Simulation summary

When Cd4 S1 Se2 Te1 (P$\bar{4}$2m) is calculated with PET-OMAD-S (machine-learned potential), the ΔE$_{f}$ is -0.52 eV/atom.
When Co1 Fe1 Ni2 (Pmm2) is calculated with DFT (PBE), the ΔE$_{f}$ is -0.02 eV/atom.
We ran DFT (PBE) on Pb2Si2GeC3 (Fmm2) (remark: doubtful: it includes the strain energy of another functional's geometry) and found that its ΔE$_{f}$ is 0.75 eV/atom.
We ran DFT (PBE) on O5 Sn2 Zn1 (Cmcm) and found that its ΔE$_{f}$ is -1.50 eV/atom.